Computed values

Formula  System  Method  Remark  Surface-normal component of the infrared intensity per cell [km/mol]
OH-terminated α-cristobalite SiO₂(101) with 4.9 single Si-OH groups per nm²  band of the bend of OH bonded to In and Si (one mode per cell) at the reacting site after the step O-SiMe3* + InMe3 → O-InMe2* + SiMe4 (earlier: SiMe3(NMe2) binds at O-H and loses NMe2 as HNMe2), 1.6 nm² cell  rev-vdW-DF2  not checked against measurements; the product may have lower forms  44